| formula | space group | case | theory | remark | result |
|---|---|---|---|---|---|
| AlB2-type MgB₂ | - | bismuth dopant on a magnesium site (Bi_Mg), 1 in every 8 substituted | DFT-LDA | - | DOS near EF (about ±0.4 eV) 0.214 states/eV per atom |
| HfO2 | P42/nmc | Fe substituting for Hf, 6.25% Fe | DFT (PBEsol) | - | net μ_spin per cell 4 Bohr magnetons; max. atomic spin moment ms 2.986 Bohr magnetons |
| Y5Bi4Se | I4/m | (100) surface, 9.7 Å film | r²SCAN+D3(BJ)-ATM+SOC | doubtful: it includes the strain energy of another functional's geometry | surface energy 0.89 J m-2 |
| Y₂IrNi₃As₄ | P4̄m2, tetragonal | neutral iridium antisite on the nickel site (Ir_Ni) (4-fold site), pure-element reservoirs, 30-atom supercell | SevenNet-l3i5 (machine-learned potential) | - | defect formation energy -0.18 eV |
| La4Ir3Cu | Pmm2 | neutral La-on-Ir antisite (site 1 of 3), 32-atom cell | HSE06 hybrid DFT | - | DOS near EF (about ±0.4 eV) 0.564 states/eV per atom |
| Au₁₂Ag₃Cu | P4/mmm, tetragonal | - | r2SCAN meta-GGA | - | length of lattice vector a 4.118 Å; c-axis length 16.14 Å |
| Fr₂CdSe₂ | Ibam, orthorhombic | mercury dopant on a cadmium site (Hg_Cd), 1 in every 6 substituted | r2SCAN meta-GGA | - | substitution energy 0.94 eV |
| B2 RhGa | Pm3̄m, cubic | (110) surface plane, slab thickness = 8.5 Å | GAM | - | DOS near EF (about ±0.2 eV) 0.411 states/eV per atom |
| ZrPtGa | P63/mmc | neutral Zr-on-Pt antisite, 36-atom cell | HISS | - | DOS near EF (about ±0.4 eV) 0.456 states/eV per atom |
| ScMoC₂ | - | (112̄0)-oriented film, thickness t ≈ 8 Å (ordered-cell indices) | HSE06 hybrid DFT | - | DOS near EF (about ±0.2 eV) 0.343 states/eV per atom |
| CaYIr | F-43m | (110) surface, 21.4 Å film | optB86b-vdW | - | WF 3.26 eV |
| W₂Co₂NiRh | C2, monoclinic | - | r²SCAN+rVV10 | doubtful: it includes the strain energy of another functional's geometry | E_form 0.09 eV/atom |